DFT results

BaPd4AlSi2 (space group #123) / r2SCAN / formation enthalpy -0.7 eV atom⁻¹